Calculated properties

AlN(10-10) slab with 9.7 HF per nm² adsorbed on its originally bare surface, surface area of 0.93 nm² per cell
functional: r²SCAN+rVV10
remark: a rebuilt layer, which a real surface needn't reach; from a provisional projection
mean ICOHP of the intact back bonds to Al before the modification (surface N bonded to 1 H of the added atoms): -6.53 eV
mean ICOHP of the intact back bonds to Al after the modification (surface N bonded to 1 H of the added atoms): -5.59 eV

O-adsorbed Al(110) (θ = 8.9 O/nm², initially adsorbate-free surface), surface area of 0.90 nm² per cell
functional: r²SCAN+rVV10
remark: a rebuilt layer, which a real surface needn't reach; from a provisional projection
mean ICOHP of the intact back bonds to Al before the modification (lifted surface Al bonded to 4 O of the added atoms): -2.05 eV
mean ICOHP of the intact back bonds to Al after the modification (lifted surface Al bonded to 4 O of the added atoms): -0.83 eV

α-Al2O3(0001) (initially bare) at a coverage of 7.3 HF/nm², surface area of 1.37 nm² per cell
functional: r²SCAN+rVV10
remark: a rebuilt layer, which a real surface needn't reach; from a provisional projection
mean ICOHP of the intact back bonds to Al before the modification (surface O bonded to 1 H of the added atoms): -5.60 eV
mean ICOHP of the intact back bonds to Al after the modification (surface O bonded to 1 H of the added atoms): -4.41 eV